Calculated properties

Calculations on bismuth substituting for tellurium (BiTe) (6-fold site) in orthorhombic dipotassium tritelluride (K2Te3) (No. 62) (sublattice concentration 1/24) with PBEsol+SOC yield a cell spin magnetic moment of 0.960 μB, a maximum atom-resolved spin moment of 0.220 μB and a maximum on-site orbital magnetic moment (absolute value) of 0.031 μB.

With r2SCAN+rVV10, we obtain for the neutral sulfur vacancy (VS) (site 3 of 7) in monoclinic TiHf3S7Se (No. 8) (36-atom simulation cell, with respect to the elemental phases) (remark: doubtful: it includes the strain energy of another functional's geometry) a defect formation enthalpy ΔHf of 3.53 eV.

With optB88-vdW, we obtain for nitrogen substituting for selenium (NSe) (next to 1 Ga and 3 Ni) in tetragonal GaNi5Se8 (No. 119) (sublattice concentration 1/16) a D(E) averaged from about 0.4 eV below to about 0.4 eV above EF of 0.606 states/eV per atom.

With HSE06, we obtain for tetragonal Mo2NbTa(110) (No. 123) (6.8 Å slab) a D(E) averaged from about 0.2 eV below to about 0.2 eV above EF of 0.880 states/eV per atom.

With r2SCAN, we obtain for Ga substituting for As in BaTaRuAs2 (I-4m2) (1 in 10) a D(E) averaged from about 0.4 eV below to about 0.4 eV above EF of 0.441 states/eV per atom.

Calculations on lithium substituting for nickel (LiNi) in hexagonal SnNi3 (sublattice concentration 1/18) with r2SCAN yield a unit cell dimension a of 5.255 Å, a unit-cell edge length c of 4.215 Å, an average distance from the dopant site to its 12 nearest neighbors of 2.619 Å and a lattice volume change on a per-atom basis of 0.506 %.

Calculations on cobalt substituting for manganese (CoMn) in orthorhombic MnRb2Se2 (No. 72) (sublattice concentration 1/6) with BEEF-vdW (remark: not the ground state) yield a cell spin magnetic moment of 28 μB and a maximum atom-resolved spin moment of 4.267 μB.

Calculations on cubic BiPtAs (No. 198) with r2SCAN (remark: doubtful) yield a reflectance R at λ = 589 nm of 59.29 %, a refractive index at a wavelength of 589 nm of 4.426 and an extinction coefficient at 589 nm of 3.748.